First-principles data

With vdW-DF2, we obtain for the barium silver tin sulfide BaAg2SnS4 (I222) a formation energy per atom of -0.9 eV/atom.

With r2SCAN+rVV10, we obtain for trimanganese silicide (Mn3Si) (Fm-3m) a formation energy per atom of -0.2 eV/atom. Experiment gives it a formation enthalpy of -25.6 kcal/mol (298 K).

Calculations on orthorhombic dinickel silicide with HSEsol yield a formation energy per atom of -0.6 eV/atom. When it is measured, the formation enthalpy is -33.6 kcal/mol (298 K).

With PET-OMat (a learned potential that was trained on PBE), at its own relaxed structure and not DFT's, we obtain for L21 AlMnCu2 a formation energy per atom of -0.1 eV/atom.

With r2SCANh, we obtain for half-Heusler zirconium nickel tin a formation energy per atom of -0.8 eV/atom.

With PBE0, we obtain for iron pyroborate (Fe2B2O5) (P-1) a formation energy per atom of -2.1 eV/atom.

Calculations on CaAl2Si2O7(OH)2·H2O (Cmcm) with r2SCAN+D4 yield a formation energy per atom of -2.6 eV/atom. In the lab, it shows a formation enthalpy of -4846.4 kJ/mol for CaAl2Si2O7(OH)2(H2O) (lawsonite, 298.15 K).

With MACE-MPA-0 (a learned potential that was trained on PBE), at its own relaxed structure and not DFT's, we obtain for molybdenum tribromide (MoBr3) (Pmmn) (remark: in space group P6_3/mcm) a formation energy per atom of -0.6 eV/atom. When MoBr3 (phase not stated) is measured, the formation enthalpy is -284 kJ/mol (298 K).